crystal	symmetry	case	functional	remark	result
B at the Σ5 (210)[001] symmetric tilt grain boundary in fcc Ir	-	interstitial, 3.03 solute atoms per nm²	PBEsol + Landauer transport	the same calculation in r2SCAN missed its lab check on pure metals' clean boundaries; may not be converged	segregation-induced change in GB specific resistance 0.016 fΩ m²; area-specific resistance 0.464 fΩ m²; electron reflection coefficient R (mean) 48.9 %; Landauer conductance per unit cross-sectional area 1.054 ×10¹⁵ S/m²
isolated neutral B–Pb atom pair	-	lowest electronic state found, relative to the separate atoms	scalar-relativistic ωB97M-V	not checked against measurements	interatomic potential energy U(r) at r = 0.5 Å 693.3 eV; interatomic potential energy U(r) at r = 0.6 Å 398.8 eV; interatomic potential energy U(r) at r = 0.7 Å 234.9 eV
gaseous Re(NMe2)	-	name: (dimethylamido)rhenium	binary-encounter-Bethe (BEB) theory on Hartree-Fock orbitals with an ωB97M-V threshold	not checked against measurements; Hartree-Fock's electronic state may differ from DFT's	σ_ion (total, electron impact, 50 eV) 13.0 Å²; σ_ion (total, electron impact, 70 eV) 13.4 Å²; σ_ion (total, electron impact, 100 eV) 12.9 Å²; σ_ion (total, electron impact, 200 eV) 10.2 Å²; σ_ion (total, electron impact, 500 eV) 5.97 Å²; σ_ion (total, electron impact, 1000 eV) 3.62 Å²
gaseous RuCp(SiH3)(CO)2	-	-	PBE0-D3(BJ)	-	shortest Ru-C distance, centre to ligand 1.859 Å; maximum Ru-C distance between the central atom and its ligands 2.275 Å; distance from the central Ru to the ligand Si atom 2.386 Å; intrinsic atomic orbital charge on the central Ru 0.50 e; Bader partial charge on the Ru centre 0.33 e
amorphous Al2O3 surface with an OH density of 7.2 nm⁻²	-	reaction O-H* + Ru(EtCp)2 → O-Ru(EtCp)* + EtCpH (Ru(EtCp)2 = bis(ethylcyclopentadienyl)ruthenium) at a full inhibitor layer of aniline (bound by aniline + OH* → C6H6N* + H2O; 4.5 per nm²), less one molecule per cell,, 1.11 nm² cell, gas at 10 Pa	transition-state theory on rev-vdW-DF2//r2SCAN+rVV10	not checked against measurements; a surface atom is drawn up, over an unknown barrier; crowded by its periodic images; from a constrained structure, not a true saddle; one patch of a glass that a learned potential made; the final products' energy is unknown; the slab has a lower form; with estimated vibrations	log10 of the net rate per site in s⁻¹ at 150 °C, ignoring competing reactions -49.6; log10 of the net rate per site in s⁻¹ at 250 °C, ignoring competing reactions -40.6; log10 of the net rate per site in s⁻¹ at 350 °C, ignoring competing reactions -34.5
reaction Mo(PhEt)2* → Mo(cyclo[C(CHCH3)CHCHCHCHCH])(PhEt)* + H* on Mo(110) precovered with 9.1 O per nm²	-	1.75 nm² cell, PhEt: ethylbenzene	r2SCAN+rVV10//rev-vdW-DF2	the same calculation in rev-vdW-DF2 missed its lab check on clean surfaces' barriers; any barrier to entering the layer is left out	transition-state energy referenced to the vapour-phase reactant -1.29 eV
orthorhombic La3Tl5	No. 63	r2SCAN structure, axes b < a < c	GGA-PBEsol	-	product of bulk resistivity and electron mean free path for current along a, with constant mean free path 29.5 ×10⁻¹⁶ Ω m²; ρ₀λ product along b (constant mean free path approximation) 34.9 ×10⁻¹⁶ Ω m²; ρλ along the c axis at constant λ 26.9 ×10⁻¹⁶ Ω m²; ρλ product (constant mean free path, from the direction-averaged conductivity) 30.1 ×10⁻¹⁶ Ω m²
anatase titanium dioxide	-	chromium interstitial defect (Cr_i)	r²SCAN	-	Bader charge of the Cr atom in charge state +6 2.27 e; Bader charge of the Cr atom in charge state +5 2.15 e; Bader charge of the Cr atom in charge state +4 2.00 e; Bader charge of the Cr atom in charge state +3 1.81 e; Bader charge of the Cr atom in charge state +2 1.51 e